r2SCAN-D4//ωB97X-D3(BJ) gives the gas-phase dissociation Ge(OEt)4 → Ge(OEt)3 + OEt (remark: not checked against measurements; a structure keeps a stray imaginary mode) a bond dissociation energy at 0 K of 3.57 eV.
r2SCAN-D4//ωB97X-D3(BJ) predicts that the gas-phase dissociation SiMe(OMe)3 → Si(OMe)3 + CH3 (remark: not checked against measurements) has a bond dissociation energy at 0 K of 3.80 eV.
ωB97M-V//ωB97X-D3(BJ) predicts that the reaction CClI₂(g) → CClI(g) + I(g) (remark: not checked against measurements) has a bond dissociation energy at 0 K of 1.71 eV.
B2GP-PLYP-D3(BJ)//ωB97X-D3(BJ) gives the gas-phase dissociation GaMe3(NMe3) → GaMe2(NMe3) + CH3 (remark: not checked against measurements) a bond dissociation energy at 0 K of 3.32 eV.
r2SCAN-D4//ωB97X-D3(BJ) gives the reaction SnClBr(g) → SnCl(g) + Br(g) (remark: not checked against measurements) a bond dissociation energy at 0 K of 3.45 eV.
r2SCAN-D4//ωB97X-D3(BJ) gives the gas-phase dissociation InF3(SMe2) → InF3 + Me2S (remark: not checked against measurements) a bond dissociation energy at 0 K of 1.36 eV.
ωB97M-V//ωB97X-D3(BJ) predicts that the gas-phase dissociation Ir(C2H4)2 → Ir(C2H4) + C2H4 (remark: not checked against measurements) has a bond dissociation energy at 0 K of 2.23 eV.
B2GP-PLYP-D3(BJ)//ωB97X-D3(BJ) predicts that the gas-phase dissociation AlMe2Ph → AlMePh + CH3 (remark: not checked against measurements) has a bond dissociation energy at 0 K of 3.49 eV.
PBE0-D3(BJ)//ωB97X-D3(BJ) predicts that the gas-phase dissociation C2HF3 → C2F3 + H (parent molecule: trifluoroethylene) (remark: not checked against measurements) has a bond dissociation energy at 0 K of 4.85 eV.
r2SCAN-D4//ωB97X-D3(BJ) predicts that the gas-phase dissociation AlCl3(NMe3) → AlCl2(NMe3) + Cl (remark: not checked against measurements) has a bond dissociation energy at 0 K of 5.29 eV.
ωB97M-V//ωB97X-D3(BJ) predicts that the gas-phase dissociation SiEt(OMe) → SiEt + OCH3 (remark: not checked against measurements) has a bond dissociation energy at 0 K of 4.71 eV.
r2SCAN-D4//ωB97X-D3(BJ) predicts that the reaction ZrCl₂(OH)(g) → ZrCl(OH)(g) + Cl(g) (remark: not checked against measurements; a ground state's spin is unsure) has a bond dissociation energy at 0 K of 5.37 eV.
PBE0-D3(BJ)//ωB97X-D3(BJ) predicts that vapor-phase Ti(GeH₃)Cl₃ splitting into neutral TiCl₃ and GeH₃ fragments (remark: not checked against measurements) has a bond dissociation energy at 0 K of 1.59 eV.
r2SCAN-D4//ωB97X-D3(BJ) gives the gas-phase dissociation MoO2(Me-amd) → MoO2 + Me-amd (Me-amd: N,N'-dimethylacetamidinato) (remark: not checked against measurements) a bond dissociation energy at 0 K of 4.89 eV.
ωB97M-V//ωB97X-D3(BJ) predicts that the reaction HfOI₂(g) → HfOI(g) + I(g) (remark: not checked against measurements) has a bond dissociation energy at 0 K of 3.58 eV.
ωB97M-V//ωB97X-D3(BJ) gives the gas-phase dissociation Nb(NtBu)(OH)3 → Nb(NtBu)(OH)2 + OH (remark: not checked against measurements) a bond dissociation energy at 0 K of 5.00 eV.
r2SCAN-D4//ωB97X-D3(BJ) gives the reaction IrF(CO)₃(g) → Ir(CO)₃(g) + F(g) (remark: not checked against measurements) a bond dissociation energy at 0 K of 4.66 eV.
ωB97M-V//ωB97X-D3(BJ) gives the gas-phase dissociation GaH2(OMe) → GaH(OMe) + H (remark: not checked against measurements) a bond dissociation energy at 0 K of 3.36 eV.
B2GP-PLYP-D3(BJ)//ωB97X-D3(BJ) gives the gas-phase dissociation SbH2(NHMe) → SbH(NHMe) + H (remark: not checked against measurements) a bond dissociation energy at 0 K of 2.61 eV.
r2SCAN-D4//ωB97X-D3(BJ) predicts that the reaction WSCl₃(g) → WSCl₂(g) + Cl(g) (remark: not checked against measurements; a ground state's spin is unsure) has a bond dissociation energy at 0 K of 3.95 eV.
CCSD(T)//ωB97X-D3(BJ) gives the reaction InH₂(NH₂)(g) → InH(NH₂)(g) + H(g) (remark: not checked against measurements) a bond dissociation energy at 0 K of 3.07 eV.
PBE0-D3(BJ)//ωB97X-D3(BJ) predicts that the gas-phase dissociation NMe2Pr → nPr + NMe2 (parent molecule: N,N-dimethylpropylamine) (remark: not checked against measurements) has a bond dissociation energy at 0 K of 3.12 eV.
PBE0-D3(BJ)//ωB97X-D3(BJ) predicts that the Ni + OAc dissociation channel of the isolated Ni(OAc) molecule (remark: not checked against measurements) has a bond dissociation energy at 0 K of 3.73 eV.
r2SCAN-D4//ωB97X-D3(BJ) gives the reaction CH₂FCl(g) → CHFCl(g) + H(g) (remark: not checked against measurements) a bond dissociation energy at 0 K of 3.95 eV.